Calculated properties

compound  system  theory  ρ [g/cm³]  mean nearest-neighbour (NN) spacing [Å]  shortest bond length from In to its first coordination sphere [Å]  distance from In to its farthest first-shell neighbor [Å]  lattice strain perpendicular to the (001) planes [%]  experimental value
B1 InSb  +1.5% biaxial strain in the (001) plane  r²SCAN  6.808  3.023  3.023  3.089  -0.697  unstrained InSb (sphalerite, F-43m): density 5778 kg/m³